Calculations on the reaction MoCl3* → MoCl2* + Cl* on Si-terminated hexagonal MoSi2(10-11) with harmonic transition-state theory on RPBE//rev-vdW-DF2 (remark: a bond is so stretched that an adsorbate may be little more than its pieces; no saddle, as the path falls straight to the products) yield a log10 of the reverse rate constant in s⁻¹ at 300 °C, per site at unit coverages of 5.8.
With harmonic transition-state theory on rev-vdW-DF2, we obtain for the elementary step ZnBr2* + * → ZnBr* + Br* on Mo(110) (remark: this method missed its lab check on barriers; no saddle, as the path falls straight to the products; a reactant or product has no intact minimum) a log10 of the reverse rate constant in s⁻¹ at 300 °C, per site at unit coverages of 6.8.
With harmonic transition-state theory on r²SCAN+rVV10//rev-vdW-DF2, we obtain for the elementary step NH2* → NH* + H* on NH-precovered Ru(0001) (9.8 NH/nm²) (1.02 nm² surface supercell) (remark: the same calculation in rev-vdW-DF2 missed its lab check on clean surfaces' barriers; the barrier may be too high, as the path starts above the reactants' lowest state) a log10 of the reverse rate constant in s⁻¹ at 300 °C, per site at unit coverages of 3.4.